Computed values

1. ScB3N4 [#25]: rev-vdW-DF2 volume 10.6 Å³ per atom